Computed values

formula & space group & case & method & remark & result \\
\hline
gas-phase dissociative electron attachment e⁻ + InCl(OMe) → In(OMe)⁻ + Cl & - & - & PBE0-D3(BJ)//ωB97X-D3(BJ) & not checked against measurements & thermodynamic threshold (T = 0 K) 1.86 eV \\
Ru & P6_3/mmc, No. 194 & ruthenium vacancy migration, diffusion of the material's own atoms & RPBE on r2SCAN geometries & - & activation energy of diffusion with equilibrium vacancies 4.79 eV \\
dissociative electron ionisation of an isolated W(CO)2(N2) molecule into W(CO)2⁺, neutral N2 and 2 outgoing electrons & - & - & r2SCAN-D4//ωB97X-D3(BJ) & not checked against measurements; a ground state's spin is unsure & thermodynamic threshold (T = 0 K) 9.14 eV \\
monoclinic-phase HfO2(-111) without adsorbates & - & one impact of a neutral 5 eV O atom, incident at 90° to the surface plane, undeflected path 0.80 Å from O and 1.59 Å from Hf, respectively 1.2 and 1.2 Å beneath the highest host atom, depth positive below that atom, target temperature 0 K & r2SCAN molecular dynamics & one trajectory, not a mean & projectile depth at 1.2 fs -2.56 Å; projectile depth at 9.2 fs -1.93 Å; projectile depth at 17.1 fs -1.30 Å; projectile depth at 24.8 fs -0.67 Å; projectile depth at 32.8 fs -0.04 Å; projectile depth at 40.7 fs 0.46 Å \\
amorphous InGaZnO4 of low density (5.53 g/cm³) & - & Zn atom (bonded to 5 O; to 4 O without the defect; 2.33 Å from the defect) at interstitial H (charge -1; as a hydroxyl; nearest metals Zn at 2.3 Å, In at 2.6 Å, Zn at 2.9 Å, In at 2.9 Å and Ga at 2.9 Å) & r2SCAN & such values missed their lab check; a learned potential made the glass; metals trap two of the electrons, and in HSE06 such forms are almost never as stable as charge +1 & ⁶⁷Zn NQCC (C_Q) -15.2 MHz; asymmetry parameter of the nuclear quadrupole interaction 0.24 \\
Al & Fm-3m, No. 225 & under uniaxial tension along [100], all other stress components relaxed & r2SCAN & - & smallest Christoffel matrix eigenvalue ρv² over all directions at 15% tensile strain 13.7 GPa; smallest Christoffel matrix eigenvalue ρv² over all directions at 17.5% tensile strain 8.2 GPa \\
NH2/NH-terminated amorphous Si3N4 (4.3 NH2/nm², 4.3 NH/nm²) & - & reaction Ru(dmbd)(CO)3 → Ru(dmbd)(CO)2* + CO (Ru(dmbd)(CO)3 = tricarbonyl(2,3-dimethylbutadiene)ruthenium) at a full inhibitor layer of acetic acid (bound by AcOH + NH2* → C2H3O2* + NH3; 4.3 per nm²), supercell area of 1.16 nm² & ωB97M-V//r2SCAN+rVV10 & not checked against measurements; a spectator ligand has slipped on or left its metal; its edge-sharing tetrahedra may be unusually reactive; one patch of a glass that a learned potential made; the slab has a lower form & TS energy relative to separated reactants 1.79 eV; activation barrier from the adsorbed state 2.59 eV; ΔETS, inhibited minus uninhibited surface, each at its best site 0.55 eV; adsorbed-product state energy with respect to the isolated reactants 1.59 eV \\
pseudomorphic Al/Ru(0001) & - & - & rev-vdW-DF2 & the same calculation in r2SCAN+rVV10 missed its lab check on wetting & ΔEf (ML 1) per atom vs. unstrained bulk metal, negative for wetting -0.96 eV; ΔEf (ML 2) per atom vs. unstrained bulk metal -0.17 eV; ΔEf (ML 3) per atom vs. unstrained bulk metal 0.14 eV; excess surface energy of the monolayer-covered substrate over the bare substrate, bulk-metal reference -2.42 J/m2; Eb per atom at 1 ML vs. free atoms (positive = bound) 4.31 eV; energy per atom to bury the first monolayer beneath the top substrate layer 0.19 eV \\
loss of one H atom from adsorbed C2H5 to the Al/Ni-terminated NiAl(110) surface, leaving CH3CH* and H* & - & - & RPBE//rev-vdW-DF2 & - & transition-state energy relative to the adsorbed reactant 1.00 eV \\
alpha-quartz SiO2 & P3_221, No. 154 & yttrium-on-silicon substitution, charge 0, spin 1/2, about C1 symmetry, nucleus: O with 1 Si at 1.58 Å and 1 Y at 2.07 Å, 2.83 Å from the atom with the most spin & PBEsol on HSE06 geometries & - & a_iso(¹⁷O) -11.3 MHz; ¹⁷O dipolar hyperfine coupling T (A∥ = a_iso + 2T) -14.3 MHz; ¹⁷O quadrupole coupling constant -1.95 MHz; ∫(ρ↑ − ρ↓) dV over the atom's Voronoi cell 0.093 electrons \\
amorphous indium gallium zinc oxide with an atomic ratio of In:Ga:Zn = 1:1:4 & - & O atom (bonded to 3 In and 1 Zn at 2.05 to 2.16 Å), pristine structure from quench run 4 & r2SCAN & such values missed their lab check; a learned potential made the glass & nuclear quadrupole coupling constant C_Q of ¹⁷O 2.37 MHz; asymmetry parameter of the nuclear quadrupole interaction 0.69 \\
CH3CHOH* → CH2CHOH* + H* on W(110) & - & - & optB88-vdW//rev-vdW-DF2 & not checked against measurements & reaction energy relative to isolated adsorbed species, without coadsorbate interactions -0.55 eV \\
hexagonal La2O3 & P-3m1 & Sr on La's site & r2SCAN with HSE06 band edges & this method missed its lab check & highest stable charge state 1 e; lower limit of the stable charge states -1 e \\
e + TaS → Ta+ + S- + e (ion-pair production, gas phase) & - & - & PBE0-D3(BJ)//ωB97X-D3(BJ) & not checked against measurements; a ground state's spin is unsure; an atom's spin-orbit lowering may be too small & thermodynamic threshold (T = 0 K) 10.76 eV \\
clean Si(001)-2×1 & - & reaction AsH2C(CH3)3(g) → AsHC(CH3)3* + H* (dissociative adsorption) at facing atoms of two dimer rows (bare Si and bare Si), 2.36 nm² cell & rev-vdW-DF2//r2SCAN+rVV10 & not checked against measurements & ΔE_ads of the pre-reaction complex (negative when bound) -1.36 eV \\
gas-phase dissociation SiMe2(OiPr) → SiMe2 + OiPr & - & - & B2GP-PLYP-D3(BJ)//ωB97X-D3(BJ) & not checked against measurements & BDE(0 K) 3.92 eV \\
interstitial H in amorphous In-Ga-Zn-O with an In:Ga:Zn atomic ratio of 1:3:2 & - & sample #2 (168 atoms), Fermi level at the CBM, relative to ½H2 & r2SCAN & a learned potential made the glass; not checked against measurements & formation energy E^f[X^q] of the lowest-energy site, q = +1 -0.91 eV; formation energy at the most stable site in charge state -1 (hydride only at charge -1) 0.67 eV \\
BH3* → BH2* + H* on acac-precovered Rh(111) (1.3 acac/nm²) & - & 1.57 nm² cell, acac: acetylacetonate & r2SCAN+rVV10//rev-vdW-DF2 & the same calculation in rev-vdW-DF2 missed its lab check on clean surfaces' barriers; any barrier to entering the layer is left out; the slab's lower magnetic state isn't used & energy of the activated complex relative to the reactant in the gas phase -2.91 eV \\
Mo & Im-3m & in tension along [210], other stresses relaxed & r2SCAN & - & ε_trans along [001] at ε_axial = +13.4% -2.3 %; ε_trans along [001] at ε_axial = +15% -2.7 %; ε_trans along [001] at ε_axial = +17.5% -3.3 % \\
Ca and Hf co-doped wurtzite AlN (16.7% and 16.7% of cation sites, respectively) & - & (0001) film, biaxial strain ε = +1%, one quasi-random cation arrangement in an Al32Ca8Hf8N48 cell & LDA & not checked against measurements & a 3.310 Å; c-axis lattice parameter 5.023 Å \\
Si–O bond cleavage in the low-k organosilicate cluster model Si(OSiH3)2(CH3)–OSiH3 by HF with HCl in aqueous solution & - & associative reaction path, 1 M etchant as a preformed complex, 3 added explicit waters & LC-ωPBE-D3(BJ)/SMD//B3LYP-D4 & this method missed its lab check & Gibbs free energy of the reactant complex relative to the separated reactants at 25 °C 31.1 kJ/mol; G(TS1) − ΣG(isolated reactants) at 25 °C (Si–F bond formation and 3 H transfers) 81.5 kJ/mol; relative free energy ΔG of the adduct IM1 at 25 °C (separated reactants taken as zero) 59.6 kJ/mol; Gibbs free energy change from the separated reactants to the second intermediate, an adduct, at 25 °C 60.9 kJ/mol; relative free energy of the product complex (PC) at 25 °C, with the sum of the isolated reactants set to zero 22.6 kJ/mol \\
selenium–lutetium neutral-atom pair in isolation & - & state: lowest found, ratio: interaction energy / unscreened nuclear repulsion energy & scalar-relativistic r2SCAN & not checked against measurements & screening function φ(0.35 Å) 0.0840; screening function φ(0.4 Å) 0.0650; screening function φ(0.45 Å) 0.0513; screening function φ(0.5 Å) 0.0410; screening function φ(0.6 Å) 0.0262; screening function φ(0.7 Å) 0.0168 \\
Zr-doped anatase TiO2 (1 Zr replacing Ti per 8 f.u.) & - & (101) film at -2% biaxial strain, space group Cm, the ideal anatase cell's axes & PBEsol & the same calculation in r2SCAN+rVV10 missed its lab check; the cell is polar, so this may be a frozen ferroelectric's response; r2SCAN+rVV10 missed a lab check of how strain shifts anatase's soft mode & soft phonon frequency for polarization along a 106 1/cm; soft TO mode frequency for E ∥ b 136 1/cm; soft-mode frequency along the c axis 300 1/cm; soft-mode fraction of the ionic dielectric constant along a 0.11; b-axis soft-mode contribution normalized to the b-axis ionic dielectric constant 0.14; relative weight of the soft mode in the phonon part of the permittivity (E ∥ c) 0.29 \\
adsorbed CH3NHCH on Si-terminated CoSi2(111) & - & - & optB88-vdW//rev-vdW-DF2 & the same calculation in rev-vdW-DF2 missed its lab check & reaction energy to form it from the gases CH4, NH3 and H2 1.87 eV \\
single nickel adatom supported on monolayer HfS2 in the 1T phase & - & - & transition-state theory on r2SCAN+rVV10 & this method missed its lab check on barriers & adatom hop rate per path along the easy diffusion direction at 25 °C 4.1e-05 s⁻¹; adatom hop rate per path along the easy diffusion direction at 100 °C 0.11 s⁻¹; adatom hop rate per path along the easy diffusion direction at 250 °C 850 s⁻¹; adatom hop rate per path along the easy diffusion direction at 400 °C 120000 s⁻¹ \\
NiSi2 & Fm-3m & As migration by the vacancy mechanism, path: the lowest for long-range travel, on Si's site, paired with a vacancy of Si & PBEsol & not checked against measurements & migration energy 1.32 eV; activation volume for migration (positive when the barrier increases with pressure) 2.5 Å^3; lowest slope of migration energy vs. tensile biaxial strain in the (001) plane among hop orientations -38 meV/%; rate of change of the diffusion barrier with equibiaxial tensile strain in the (001) plane, highest value over orientations 21 meV/%; minimum strain derivative of the migration barrier over orientations, uniaxial stress along [100] (tensile strain positive) -24 meV/%; maximum strain derivative of the migration barrier over orientations, uniaxial stress along [100] (tensile strain positive) 10 meV/% \\
fully strained GaP epilayer on (001)-oriented silicon & - & Ga atom (bonded to 4 P at 2.36 Å; 2.7 Å into the GaP from the interface) in a stack & PBEsol ΔSCF on HSE06 geometries & atoms' shifts narrowly missed their lab check; one small model of the interface & Ga 2p core-electron binding energy shift (ΔCEBE), with the GaP interior average set to zero -0.02 eV; initial-state contribution to the Ga 2p core-level shift relative to the mean line inside the GaP 0.01 eV; screening contribution to the Ga 2p binding energy shift relative to the average in the GaP interior -0.03 eV \\
gaseous RuF2 & - & name: ruthenium difluoride & CCSD(T)//ωB97X-D3(BJ) & not checked against measurements & IP_vert 10.67 eV; adiabatic IP 10.49 eV; vertical first electron affinity 1.94 eV; adiabatic electron affinity (AEA) 2.01 eV; VDE (anion) 2.10 eV \\
rutile SnO2 & P42/mnm & In on Sn's site next to interstitial H, in its lowest form at each charge & DD-r2SCAN & not checked against measurements & lowest principal elastic dipole moment at charge 0 (positive sign: defect expands the lattice) 5.2 eV; median of the three elastic dipole tensor eigenvalues for the defect with charge 0 (positive when the crystal tends to expand) 8.5 eV; largest principal value of the elastic dipole tensor in charge state 0 (positive for lattice expansion) 11.6 eV \\
wurtzite AlN & P63mc & interstitial H, in the lowest form on its migration path & HSE06 & a rival form or path lies close; not checked against measurements & lowest principal value of the force dipole tensor at defect charge q = +1, Fermi level at the top of the valence band (positive when it dilates the crystal) 3.3 eV; second-largest principal value of the elastic dipole tensor Pij at q = +1 with the Fermi level at the valence band edge (positive sign for expansion) 3.3 eV; P1 in the +1 charge state for EF = Ev (elastic dipole principal values ordered P1 ≥ P2 ≥ P3, positive for dilatation of the crystal) 13.4 eV \\
Te-doped polar orthorhombic ZrO2 (Pca2₁) with Te on 3.12% of cation sites & - & σ = 0, one Zr31TeO64 SQS supercell, coherent polarization reversal with polar/spacer layer exchange & r2SCAN & not checked against measurements & energy of the switched state relative to the initial state, with the dopant sites unchanged 0.0 meV per formula unit; c-axis spontaneous polarization, half the polarization change on switching 49.7 μC cm⁻² \\
MoO2Br2 on Si-terminated tetragonal MoSi2(112) with 12.1 preadsorbed O atoms per nm² & - & A = 1.24 nm² & optB88-vdW//rev-vdW-DF2 & the same calculation in rev-vdW-DF2 missed its lab check on clean surfaces; the surface itself rearranges; the layer rearranges into a higher form than its reference, and a lower one may exist; it may split as it lands; the layer has a lower arrangement that the search missed; may include a further rebuilding of the surface & adsorption energy ΔE_ads (exothermic negative) -1.85 eV \\